Computed values

Task: estimate the r2SCAN+D3(BJ)-ATM+SOC result for a neutral H interstitial in Ti2Nb8Ge3Si3 in P1 (32-atom cell, from the pure elements) (remark: doubtful: it includes the strain energy of another functional's geometry).
Answer: formation enthalpy -0.36 eV

Q: What does hybrid DFT (HSE06) give for the point defect Cl_Te (site 3 of 3) in BaAg2GeSeTe3 in P1, triclinic (1 out of 12) (remark: doubtful)?
A: The calculated widest DOS gap near the Fermi level EF is 0.714 eV.